## orthorhombic silicon diphosphide [No. 62], 2D sheet, 1L
r²SCAN+D3(BJ) results
cleavage energy: 0.36 J/m2

## monoclinic TaSnSSe₃ [No. 6], 2D sheet, 1L
optPBE-vdW results
cleavage energy: 0.32 J/m2

## Hf3PtS8 [P2/m], sheet, 1 layer
rVV10 results
cleavage energy: 0.37 J/m2

## GeBi2Se4 [R-3m], sheet, 2 layers
r²SCAN+rVV10 results
cleavage energy: 0.31 J/m2

## monoclinic Hf₂ZrTiSe₈ [No. 10], 2D sheet, 2-layer slab
r²SCAN+D3(BJ) results
cleavage energy: 0.38 J/m2

## monoclinic AlB₇N₄P₄ [No. 8], 2D sheet, 1L
rVV10 results
remark: doubtful
cleavage energy: 0.51 J/m2

## Ti2Sn3S4Se6 [Cm], sheet, 1 layer
vdW-DF-cx results
cleavage energy: 0.32 J/m2

## rhombohedral aluminium chloride [No. 148], 2D sheet, 3-layer slab
r²SCAN+D3(BJ) results
cleavage energy: 0.20 J/m2

## monoclinic Al₂Te₅ [No. 12], 2D sheet, 3-layer slab
HSE06+D3 results
cleavage energy: 0.20 J/m2

## TiP2O6F2 [P-3], sheet, 1 layer
r²SCAN+D3(BJ) results
cleavage energy: 0.23 J/m2

## monoclinic Sn₂Mo₂S₅Se₃ [No. 8], 2D sheet, 2-layer slab
rVV10 results
cleavage energy: 0.45 J/m2

## monoclinic Bi₂Sb₂S₃Te₃ [No. 6], 2D sheet, 1L
rVV10 results
cleavage energy: 0.37 J/m2